| Compound | Space group | Case | Theory | Result |
|---|---|---|---|---|
| FeBi2SnO6 (010) surface | P21/c, no. 14 | 12.0 Å slab | HSE12s | theoretical Eg 3.32 eV |
| Sr2Pt4Zn3In | P-4m2 | Tl substituting for In, 1 in 4 | HSE06 | near-Fermi-level density of states (DOS, window half-width ≈ 0.4 eV) 0.299 states/eV per atom |